First-principles data

Calculations on NaAg₂AlF₆ (space group No. 148) with OFR2 yield a computed largest spacing between adjacent energy levels near the Fermi level of 2.340 eV and a computed gap between the highest occupied and lowest unoccupied levels of 2.340 eV.